When FeCo6Si3 (space group P21/m) is calculated with DFT (r2SCAN), the bulk modulus is 235 GPa.
We ran Boltzmann equation in PET-MAD, on a structure that the potential relaxed and DFT didn't on RbCdSb (space group Pbca) (temperature: 300) and found that its share of the lattice thermal conductivity that is tunnelling between modes at 300 K by the Boltzmann equation in a learned potential is 18.00 %, its share of the heat-carrying phonons' scattering that is by four-phonon collisions at 300 K by the Boltzmann equation in a learned potential is 12.0 %, its free path beyond which half of the heat is carried at 300 K by the Boltzmann equation in a learned potential is 14.0 nm, its lattice thermal conductivity along a at 300 K by the Boltzmann equation in a learned potential is 0.35 W/(m K), its lattice thermal conductivity along b at 300 K by the Boltzmann equation in a learned potential is 0.63 W/(m K) and its lattice thermal conductivity along c at 300 K by the Boltzmann equation in a learned potential is 0.83 W/(m K).
When GeSeS (space group I-42d) is calculated with DFT-PBEsol, the net moment is 0.00 μB/atom.
When (NO2)B2F7 (space group C2) is calculated with hybrid DFT (HSE06), the calculated least direct gap is 6.09 eV.
When Lu3Au3Sb4 (space group I-43d) (temperature: 300) is calculated with DFT (r2SCAN), the lattice thermal conductivity in its best direction at 300 K by the Boltzmann equation in r2SCAN is 0.99 W/(m K), the mean lattice thermal conductivity with one isotope of each element at 300 K by the Boltzmann equation in r2SCAN is 1.00 W/(m K), the share of the heat-carrying phonons' scattering that is by four-phonon collisions at 300 K by the Boltzmann equation in r2SCAN is 6.8 %, the free path beyond which half of the heat is carried at 300 K by the Boltzmann equation in r2SCAN is 36.1 nm, the lattice thermal conductivity along a at 300 K by the Boltzmann equation in r2SCAN is 0.99 W/(m K) and the lattice thermal conductivity along b at 300 K by the Boltzmann equation in r2SCAN is 0.99 W/(m K).
We ran hybrid DFT (HSE06) on CsTa(BO3)2 (space group R-3m) and found that its calculated least direct gap is 4.56 eV and its calculated band gap with spin-orbit coupling is 4.52 eV.
When LiLa3Y3Al3Se14 (space group P3) is calculated with r2SCAN+rVV10, the density is 5.32 g/cm³, the energy above competing phases is 27 meV/atom and the cohesive energy is 5.01 eV/atom.
We ran r2SCAN+rVV10 on the (031) face of LiGe2Br5 (space group Imm2) and found that its surface energy is 0.16 J/m2.